DFT results

crystal; system; functional; remark; quadrupole coupling C_Q of ⁶⁷Zn [MHz]
amorphous InGaZnO4 with a low mass density of 5.53 g cm⁻³; "Zn atom (bonded to 4 O; 2.35 Å from the defect) at interstitial H (charge -1; as a hydroxyl; nearest metals Ga at 2.3 Å, Zn at 2.4 Å, Zn at 2.7 Å, Ga at 2.8 Å and In at 2.9 Å)"; LAK on r²SCAN geometries; "such values missed their lab check; a learned potential made the glass; metals trap two of the electrons, and in HSE06 such forms are almost never as stable as charge +1"; -11.4